Simulation summary

Calculations on the aqueous cleavage of the Si-O bond of SiH3-OSiH3 (a cluster model of hydrogen silsesquioxane) by water (3 further explicit waters, in pure water, associative path) with r2SCAN-D4/SMD//B3LYP-D4 (remark: this method missed its lab check; the change with temperature is unreliable) yield a log10 of the Eyring rate per bond in s⁻¹ (80 °C, in pure water) of 0.7 and a log10 of the Eyring rate per bond in s⁻¹ (160 °C, in pure water) of 1.5.

With DD-r2SCAN, we obtain for N_O in indium gallium zinc oxide InGaZnO4 (#10) (with its cations ordered, on the O site with 3 In + 1 Zn neighbours at a mean 2.12 Å, net spin 0 μB at charge +5 and 1 μB at charge +4) (remark: it has rearranged away from the named sites; an unsure charge correction; from an extrapolated curve; such barriers missed their lab check, and real ones can be far lower) a classical capture barrier from the configuration-coordinate curves (electron capture at charge +5) of 0.50 eV.

With r²SCAN, we obtain for missing O atom with H added, near the boundary of amorphous Al2O3 on amorphous InGa3Zn2O8 (0.7 Å into the amorphous Al2O3 from interface 1) (remark: one site in one model; a lower structure may be missing; the passivant doesn't stay bonded at the defect; includes a wider rearrangement of the stack; not checked against measurements) a binding energy (positive if bound) relative to interstitial H 4.1 Å into the amorphous Al2O3 (Fermi level at the VBM of amorphous InGa3Zn2O8) of 0.74 eV and a binding energy (positive if bound) relative to interstitial H 4.1 Å into the amorphous Al2O3 (Fermi level at the CBM of amorphous InGa3Zn2O8) of 0.74 eV.

With HSE06 on r2SCAN+rVV10 geometries, we obtain for orthorhombic (oIII, Pca2_1) Hf0.25Zr0.75O2 with 1.56% of its oxygen sites left vacant without charge compensation (stress-free, one quasi-random Zr24Hf8O63 cell, uniform polarization reversal with oxygen crossing the cation planes, through Pbcm) (remark: not checked against measurements) a switching barrier of 164.5 meV per formula unit.

With RPBE//rev-vdW-DF2, we obtain for the reaction 13/2 Mo(s) + CH3CH(CH3)OH(g) → 3 Mo2C(s) + 1/2 MoO2(s) + 4 H2(g) (remark: not checked against measurements) an electronic reaction energy of -0.16 eV, a reaction free energy with each gas at 1 bar (200 °C) of -2.52 eV, a reaction free energy with each gas at 1 bar (300 °C) of -2.82 eV and a reaction free energy with each gas at 1 bar (400 °C) of -3.14 eV.

With LDA on r2SCAN+rVV10 geometries, we obtain for a free-standing (010) film of 6 cation layers cut from antipolar orthorhombic (Pbca) HfO2 (indexed on a 10.0 × 5.2 × 5.0 Å cell, with 5 H2O taken up on each face per 50 Å² cell) (remark: not checked against measurements) an energy relative to the bulk monoclinic (P21/c) phase and free H2O at 0 K of -160.4 meV per cation and an energy of the crystal that it was cut from relative to the bulk monoclinic (P21/c) phase of 28.9 meV per cation.

With TASK, we obtain for interstitial-type H defect near the boundary of non-crystalline ZrO2 on non-crystalline SiO2 (0.8 Å into the amorphous SiO2 from interface 1, bonded to 1 O at charge +1, bonded to 1 Zr at charge -1) (remark: one site in one model; includes a wider rearrangement of the stack; the H stays a proton, with its electrons on the stack's own atoms; not converged with the cell's size; its depth differs with its charge; the same calculation in HSE06 missed its lab check) an effective correlation energy U (charge 0) of -2.60 eV.

Calculations on a pair of neutral Sr and Bi atoms in vacuum (lowest electronic state found, head-on collision, by centre-of-mass energy) with scalar-relativistic ωB97M-V (remark: not checked against measurements; lacks spin-orbit coupling, which matters here) yield a distance of closest approach (at 1 eV) of 2.441 Å, a distance of closest approach (at 3 eV) of 2.228 Å, a distance of closest approach (at 10 eV) of 1.925 Å, a distance of closest approach (at 30 eV) of 1.617 Å and a distance of closest approach (at 100 eV) of 1.281 Å.

With HSE, we obtain for Ni_i in zinc-blende GaSb (#216) a distance from the Ni atom to its nearest neighbour, Ga (charge +1) of 2.57 Å and a distance from the Ni atom to its nearest neighbour, Ga (charge 0) of 2.49 Å.

With ωB97M-V without VV10//ωB97X-D3(BJ), we obtain for gaseous TiCpF2 (name: (cyclopentadienyl)difluorotitanium) a dipole moment of 2.74 D.

Calculations on PH3 adsorbate on a hydroxylated In2O3(111) surface (bixbyite structure) with a bridging OH coverage of 3.4 per nm² (coverage 0.56 per nm², intact) with r2SCAN+rVV10 yield a shortest bond from adsorbate P to surface In of 2.76 Å and a largest change in P-H bond length on adsorption of -0.014 Å.

With r2SCAN on r2SCAN+rVV10 geometries, we obtain for an N atom (bonded to 2 C and Ta; N-C 1.44 to 1.46 Å, N-Ta 2.05 Å) of intact adsorbed Ta(NMe2)5 on pristine TiN(100) (coverage 0.86 per nm²) (remark: the hole is probably overscreened in this small cell) a Bader charge of N (with the core hole, counting its charge) of -1.18 e and an adsorbate's gain of Bader electrons with the core hole (which overstates the charge transfer) of 0.80.

With CCSD(T)//ωB97X-D3(BJ), we obtain for the gas-phase dissociative electron attachment e⁻ + nPrCOOH → CH2C(O)OH + C2H5⁻ (parent molecule: butyric acid) (remark: not checked against measurements) a thermochemical threshold energy at 0 K of 3.87 eV.

With GGA-PBEsol, we obtain for Mg and Ti co-doped wurtzite AlN (8.33% and 8.33% of cation sites, respectively) ((0001) film at 0% biaxial strain, one quasi-random Al40Mg4Ti4N48 cell, lowest unconstrained path found for polarization reversal in 48 formula units) (remark: not checked against measurements) a switching barrier of 77.2 meV per formula unit.

With HSE06 + transition-state theory with a kT/h prefactor, we obtain for O vacancy in the vicinity of the a-SiO2/a-Al2O3 interface (1.2 Å into the amorphous Al2O3 from interface 1, total charge +1, reaction: H in the O vacancy → the vacancy + H on a nearby anion) (remark: one path at one site in one model; an end point may not be fully relaxed; not checked against measurements) a log10 of the zero-point-corrected forward rate per second (at 125 °C) of -16.3, a log10 of the zero-point-corrected forward rate per second (at 400 °C) of -4.1, a log10 of the zero-point-corrected reverse rate per second (at 125 °C) of 3.7 and a log10 of the zero-point-corrected reverse rate per second (at 400 °C) of 7.7.

With LDA, we obtain for ZrO2 (polar orthorhombic, No. 29) doped with Lu and Ta on 3.12% and 3.12% of the cation sites respectively (stress-free, one quasi-random Zr30LuTaO64 cell, single domain, axis 1 the long one and 3 along the polarization as counted from fluorite) (remark: not checked against measurements) a piezoelectric constant e33 of -1.75 C/m², a piezoelectric constant e31 of -1.26 C/m², a piezoelectric constant e32 of -1.68 C/m², a piezoelectric constant e15 of -0.19 C/m² and a piezoelectric constant e24 of 0.78 C/m².